Simulation summary

formula & symmetry & functional & remark & result \\
\hline
TiIrCoPt & F-43m & DFT (PBEsol) & - & frequency of the lowest Γ-point optical mode (negative values denote imaginary frequencies) 75.75 cm⁻¹ \\
triclinic C$_{16}$H$_{15}$ & P$\bar{1}$ & r²SCAN+D4 & doubtful: the cell isn't fully relaxed & frequency of the lowest Γ-point optical mode (negative values denote imaginary frequencies) 47.96 cm⁻¹; orientationally averaged electronic relative permittivity ε$_{r}$,∞ 3.535; orientationally averaged refractive index in the long-wavelength limit 1.880 \\
hexagonal Ti$_{4}$C$_{2}$TeSe & P$\bar{6}$m2 & SevenNet-l3i5 (machine-learned potential) & - & frequency of the lowest Γ-point optical mode (negative values denote imaginary frequencies) 71.96 cm⁻¹ \\
orthorhombic MgCdGe$_{2}$O$_{4}$ & Pmm2 & rev-vdW-DF2 & - & frequency of the lowest Γ-point optical mode (negative values denote imaginary frequencies) -220.8 cm⁻¹; strong-absorption onset (α = 10 μm⁻¹) 1.266 eV; reflectivity at 589 nm 26.79 %; index of refraction at 589 nm 1.976; imaginary refractive index (589 nm) 1.393; index of refraction at 193 nm 1.745 \\
orthorhombic Ni$_{6}$Cu$_{2}$Zn & Fmmm & PET-OMat-S (machine-learned potential) & - & frequency of the lowest Γ-point optical mode (negative values denote imaginary frequencies) 157.6 cm⁻¹ \\
ScAl3S4F4 & P3m1 & rVV10 & - & frequency of the lowest Γ-point optical mode (negative values denote imaginary frequencies) 65.73 cm⁻¹ \\
rhombohedral Y$_{3}$Ru$_{4}$Sb & R$\bar{3}$m & SevenNet-0 (machine-learned potential) & - & frequency of the lowest Γ-point optical mode (negative values denote imaginary frequencies) 70.75 cm⁻¹ \\
orthorhombic Cu$_{3}$W$_{13}$ & Amm2 & EAM (force field) & - & frequency of the lowest Γ-point optical mode (negative values denote imaginary frequencies) 103.6 cm⁻¹ \\